{"formula": "Ti₂AgAl₅", "sg": "P4/mmm, #123", "xc": "BEEF-vdW", "DOS near EF (about ±0.4 eV) [states/eV per atom]": 0.443}
{"formula": "hexagonal vanadium diboride", "case": "lutetium incorporated on the vanadium sublattice, substitution level 1/8", "xc": "PBEsol+SOC", "DOS near EF (about ±0.4 eV) [states/eV per atom]": 0.378}
{"formula": "VW₂B₂", "sg": "P4/mbm, #127", "case": "titanium incorporated on the vanadium sublattice, substitution level 1/6", "xc": "DFT (LDA)", "DOS near EF (about ±0.4 eV) [states/eV per atom]": 0.456}
{"formula": "LaCr₄Al₈", "sg": "C2/m, #12", "case": "lead incorporated on the aluminum sublattice (14-fold site), substitution level 1/16", "xc": "DFT (LDA)", "DOS near EF (about ±0.4 eV) [states/eV per atom]": 0.825, "spin polarisation near the Fermi level [%]": -3.03, "net magnetic moment of the simulation cell (spin only) [Bohr magnetons]": 3.3, "largest single-site spin moment (m_max) [Bohr magnetons]": 0.608}
{"formula": "SrLaO", "sg": "P-1", "case": "neutral La vacancy (site 2 of 2), 36-atom cell", "xc": "r2SCAN+D3(BJ)-ATM", "DOS near EF (about ±0.4 eV) [states/eV per atom]": 0.800}
{"formula": "Ba₂Cd₂Sb₃", "sg": "C2/m, #12", "xc": "DFT-PBEsol", "remark": "doubtful: it relaxed to a cell whose proportions differ from the given one's by over 8%", "DOS near EF (about ±0.4 eV) [states/eV per atom]": 0.080}
{"formula": "Sr₂PtPd₃Si₄", "sg": "C222, #21", "xc": "r2SCAN+D3(BJ)+SOC", "DOS near EF (about ±0.4 eV) [states/eV per atom]": 0.450}
{"formula": "bismuth oxytelluride", "sg": "I4/mmm, #139", "case": "hydrogen incorporated on the oxygen sublattice, 25% H substitution", "xc": "DFT-HSE06", "remark": "doubtful: the average over energy may be far from the value at the Fermi level itself, and can even change the other way", "DOS near EF (about ±0.4 eV) [states/eV per atom]": 0.298}
{"formula": "C15 TiCo2", "sg": "Fd-3m", "xc": "GAM", "DOS near EF (about ±0.4 eV) [states/eV per atom]": 1.547}
{"formula": "LaMo₆Se₈", "sg": "R-3, #148", "case": "bromine incorporated on the selenium sublattice (4-fold site), substitution level 1/16", "xc": "DFT-r2SCAN", "DOS near EF (about ±0.4 eV) [states/eV per atom]": 0.298}
{"formula": "Hf₄NbMoC₄N₂", "sg": "C2, #5", "xc": "DFT-HSE06", "DOS near EF (about ±0.4 eV) [states/eV per atom]": 0.244, "energy relative to the composition-weighted average of Hf₄NbMoN₆ and Hf₄NbMoC₆ in their Amm2 forms [meV/atom]": -5.920}
{"formula": "Ir₃Ga₂Al", "sg": "P4/mmm, #123", "case": "silicon incorporated on the gallium sublattice, substitution level 1/8", "xc": "DFT-PBEsol", "remark": "doubtful: the average over energy may be far from the value at the Fermi level itself, and can even change the other way", "DOS near EF (about ±0.4 eV) [states/eV per atom]": 0.281}